[rev-vdW-DF2] Al-terminated RuAl(100) with an adlayer of PF3, surface cell area 1.07 nm²: work function for an areal density of 0.9 adsorbates per nm² = 4.40 eV, Δq_Bader per adsorbate (mean, negative for electron gain) at 0.9 nm⁻² = -1.85 e, work function for an areal density of 1.9 adsorbates per nm² = 5.10 eV, Δq_Bader per adsorbate (mean, negative for electron gain) at 1.9 nm⁻² = -1.80 e, work function for an areal density of 2.8 adsorbates per nm² = 5.66 eV, Δq_Bader per adsorbate (mean, negative for electron gain) at 2.8 nm⁻² = -1.74 e
[HSE06 on r2SCAN geometries] amorphous InGaZnO_x (In/Ga/Zn molar ratio 1/2/1), O atom (bonded to 1 In, 1 Ga and 1 Zn; 2.69 Å from the defect) at an O vacancy holding one H (charge +1; as H on metal; the missing O was bonded to 1 In, 2 Ga and 1 Zn; nearest metals Zn at 1.9 Å, In at 2.0 Å, Ga at 2.4 Å, Ga at 2.9 Å and Ga at 3.2 Å) (remark: such values missed their lab check; a learned potential made the glass; includes a lasting rearrangement of the glass): oxygen-17 quadrupolar coupling C_Q = 5.01 MHz
[PBEsol] manganese-doped HfO2 in the polar Pca2_1 phase, Mn on 6.25% of cation sites with compensating V_O on 3.12% of O sites, zero stress, single Hf30Mn2O62 SQS, single domain, axis 1 ∥ long axis, axis 3 ∥ P (fluorite reference) (remark: not checked against measurements): d33 = -1.6 pm/V, d31 = -2.6 pm/V, d32 = -2.3 pm/V, d15 = -2.6 pm/V, d24 = 7.2 pm/V, piezoelectric strain coefficient d33,f of a laterally clamped film, along c = -3.11 pm/V
[r2SCAN] amorphous ternary oxide containing indium and zinc in a mole ratio of 1 to 3, O atom (bonded to 1 In and 3 Zn at 1.98 to 2.27 Å), non-defective cell, melt-quench realization 4 (remark: such values missed their lab check; a learned potential made the glass): oxygen-17 quadrupolar coupling C_Q = 2.02 MHz, asymmetry parameter η of the electric field gradient tensor = 0.68
[DD-RSH-CAM] bixbyite Y2O3, substitutional Ce on the Y site, site 8a, first coordination shell 6 × O, average site–O distance 2.28 Å (remark: less sure for a partly filled d or f shell; the carriers may be the host's own; a charge may not be stable; the host's gap may be too wide; not checked against measurements): acceptor ionization energy (0/-) = 6.40 eV, E_CBM - E(0/-) = 0.68 eV
[r2SCAN+rVV10//rev-vdW-DF2] adlayer of CH2CHCH2 on the Si-terminated (011) surface of MnP-type RhSi (lattice parameters b < a < c), surface cell area 1.58 nm² (remark: not checked against measurements): adlayer formation energy per adsorbate at 6.3/nm², with gaseous CH4 and H2 as reference states = 3.02 eV, adlayer formation energy per adsorbate at 7.6/nm², with gaseous CH4 and H2 as reference states = 3.38 eV
[r2SCAN] amorphous ternary oxide containing indium and gallium in a mole ratio of 1 to 1, H atom (neighbours Ga at 1.58 Å (which has 3 O), In at 2.11 Å (3 O); nearest O at 2.58 and 2.68 Å) at an O vacancy holding one H (charge -1; as H on metal; the missing O was bonded to 2 In and 1 Ga; nearest metals Ga at 1.7 Å, In at 2.3 Å, In at 2.4 Å, Ga at 3.1 Å and In at 3.2 Å) (remark: such values missed their lab check, which had only other elements; a learned potential made the glass; metals trap two of the electrons, and in HSE06 such forms are almost never as stable as charge +1): nuclear quadrupole coupling constant C_Q of ²H = 0.077 MHz, asymmetry parameter η of the electric field gradient tensor = 0.15
[transition-state theory on r2SCAN+rVV10] dried a-SiO2 with strained, exposed Si sites and 1.4 free OH/nm², tricarbonyl(trimethylenemethane)ruthenium adsorbed, 1.45 nm² supercell (remark: not checked against measurements; one patch of a glass that a learned potential made; the slab has a lower form): E_a(molecular desorption, 250 °C) in the Arrhenius rate law = 0.59 eV, base-10 logarithm of the Arrhenius A factor for non-dissociative desorption in s⁻¹ at 250 °C = 17.6, lg(k_des/s⁻¹), molecular desorption, T = 150 °C = 10.5, lg(k_des/s⁻¹), molecular desorption, T = 250 °C = 11.9, lg(k_des/s⁻¹), molecular desorption, T = 350 °C = 12.8